{"compound": "ordered HfGeSe0.5S0.5", "space_group": "P4mm", "method": "N12", "energy of formation [eV per atom]": -1.03}